First-principles data

tetragonal Fe5IrSi2 in P-4m2 was studied in DFT (r2SCAN) (remark: doubtful), where its energy of formation equals -0.31 eV per atom.